Simulation summary

At the DFT (r2SCAN) level, CaCuIn [P-62m] shows a mean Bader atomic volume of calcium of 14.5 Å³, a mean Bader atomic volume of copper of 23.3 Å³ and a mean Bader atomic volume of indium of 28.2 Å³. According to DFT (r2SCAN), D-type Er₂Si₂O₇ has a m_e* of 0.50 m_0. At the r2SCAN+rVV10 level, SrYO [C2/m] shows a ΔH_f of -2.10 eV per atom. At the r2SCAN+rVV10 level, Cs₃Hg₂Br₇ [Cmmm, orthorhombic] shows a first-neighbor distance r(Hg–Br) of 2.70 Å and a first-neighbor distance r(Cs–Br) of 3.66 Å. According to r2SCAN+rVV10, P [Pm, monoclinic] has a mean Bader atomic volume of phosphorus of 22.9 Å³. According to DFT (r2SCAN), NiIr₂Sn₄ [R-3m, rhombohedral] has a ħω_p (intraband, unscreened) of 5.14 eV, a lowest bare plasma energy over all polarisations of 2.73 eV, a lowest plasmon frequency of 15.72 eV, a localized surface plasmon resonance quality factor −ε_1/ε_2 at 633 nm of 0.02, a solar energy absorption of an opaque layer of 41 % and a T_vis of a 10 nm film of 28 %. At the hybrid DFT (HSE06) level, Sc₂I₂Br [C2/m, monoclinic] shows a calculated smallest direct gap of 1.24 eV, a calculated band gap including spin-orbit coupling of 0.98 eV and a calculated minimum direct band gap with spin-orbit coupling of 1.23 eV. At the DFT (r2SCAN) level, C₁₂H₁₆Cl₂N₂Si [P-1, triclinic] shows a r2SCAN E_g w/o SOC of 3.64 eV. According to DFT (r2SCAN), Ca2LaIn3 [Cmmm] has a width of the energy range where the principal components of Re ε differ in sign of 0.00 eV and an absorptive part ε_2 of the interband dielectric function averaged from 800 to 2500 nm of 32. At the r2SCAN+rVV10 level, C6H6AgClO4 [Cmcm] shows a C44 of 15.8 GPa, a C55 of 14.0 GPa and a C66 of 3.8 GPa. At the r2SCAN+U level, MnNb₂O₆ [Pbcn, orthorhombic] shows a hole mass along the a-axis of 6.3 m_0, an effective mass of holes in the c direction of 11 m_0 and a hole effective mass along [010] of 15 m_0. According to hybrid DFT (HSE06), CaHfO₃ [Cmcm, orthorhombic] has a calculated smallest direct gap of 5.66 eV, a calculated band gap including spin-orbit coupling of 5.61 eV and a calculated minimum direct band gap with spin-orbit coupling of 5.61 eV.